Calculated properties

| Crystal | Case | Theory | Remark | Site spin magnetisation (Voronoi-cell integration) [electrons] |
|---|---|---|---|---|
| ferroelectric orthorhombic HfO₂ | scandium substitutional on hafnium adjacent to a fluorine substitutional on oxygen, charge +1, spin 1/2, on the O site with 3 Hf at a mean 2.10 Å, about C1 symmetry, nucleus: Sc with 6 O at 2.08 to 2.27 Å and 1 F at 2.15 Å, part of the defect, 2.27 Å from the atom with the most spin | r2SCAN on HSE06 geometries | a lower, rearranged state exists; the electron may be partly the host's own | -0.008 |